Calculated properties

| crystal | symmetry | functional | remark | n | n_max − n_min | measured |
|---|---|---|---|---|---|---|
| beryllonite (NaBePO4) | P21/c | revPBE+D3 | of the electrons alone, at long wavelengths | 1.59 | 0.0118 | refractive index 1.558 (beryllonite, at 589 nm, single listed index), size of the birefringence 0.009 (beryllonite, single crystal, at 589 nm) |
| Ta2NiBa3O9 | P-3m1 | PBE+U | of the electrons alone, at long wavelengths | 2.20 | 0.0193 | - |